DFT results

reaction SiH4* → SiH3* + H* on Ni/Si-terminated NiSi(111) precovered with 1.9 acac per nm², 1.54 nm² cell, acac: acetylacetonate by harmonic transition-state theory on RPBE//rev-vdW-DF2 => log10 of the reverse rate constant in s⁻¹ at 300 °C, per site at unit coverages 1.5, base-10 logarithm of the reaction probability per incident gas molecule at 300 °C, if not blocked by the layer -7.6
CH₃CH₂CH on the (101̄5) surface of ruthenium by r²SCAN+rVV10//rev-vdW-DF2 (remark: the same calculation in rev-vdW-DF2 missed its lab check) => formation energy relative to CH₄(g) and H₂(g) 1.53 eV
gas-phase ion-pair formation e⁻ + ZrF4(thf) → ZrF4⁻ + THF⁺ + e⁻, thf: tetrahydrofuran by B2GP-PLYP-D3(BJ)//ωB97X-D3(BJ) (remark: not checked against measurements) => thermodynamic threshold energy at 0 K 9.84 eV
reaction CoCl₂(AsH₃)(g) → CoCl(AsH₃)(g) + Cl(g) by CCSD(T)//ωB97X-D3(BJ) (remark: not checked against measurements) => D_0 3.55 eV
GaSb (F4̄3m), 90° Shockley partials, Burgers vector 1/6⟨112⟩, line along ⟨110⟩, glide plane (111), core structure: glide set, with the single-period reconstruction, dipole array with cores 21 Å apart by HSE06 on r²SCAN geometries (remark: this method missed its lab check; the cell has little or no gap, so it may not be converged; an electronic state is unsure) => energy of the highest occupied state above the bulk valence band maximum, taken over both cores, for a bulk band gap of 0.78 eV 0.04 eV, E_LUMO − E_VBM(bulk), lowest over both cores (bulk E_g = 0.78 eV) 0.09 eV
gaseous InCl(NH2)2⁺, doublet, cation of: diamidochloroindium by ωB97X-D3(BJ) => In partial atomic charge (Hirshfeld) 0.86 e, Cl partial atomic charge (Hirshfeld) -0.13 e, q_min (Hirshfeld, one amido ligand) -0.07 e, highest Hirshfeld charge on an NH2 ligand 0.34 e, unpaired spin population on indium from Hirshfeld analysis 0.03, unpaired spin population on chlorine from Hirshfeld analysis 0.00
α-cristobalite SiO₂(101) surface with 4.9 single silanol groups per nm², band of the Si-O stretch of OH bonded to Hf and Si (mixed with the motion of the slab's own bonds; one mode per cell) at the reacting site before the step Hf-O-H* + ZrCl4 → Hf-O-ZrCl3* + HCl (earlier: HfCl4 binds at O-H and loses Cl as HCl, then H2O replaces the grafted group's Cl with OH, releasing HCl (three times)), lateral cell size 1.6 nm² by rev-vdW-DF2 (remark: not checked against measurements) => infrared intensity I_⊥ (per cell, field perpendicular to the surface plane) 15 km/mol
CoSi₂ (Fm3̄m), CaF2-type, tensile loading along [111] at a fixed hydrostatic tensile stress of 2 GPa, remaining stresses relaxed, σ and ε referenced to the hydrostatic state by r2SCAN => true stress at 1% elongation 2.43 GPa, true stress at 2.5% elongation 5.78 GPa, true stress at 5% elongation 10.4 GPa, true stress at 7.5% elongation 12.6 GPa, true stress at 8.8% elongation 12.7 GPa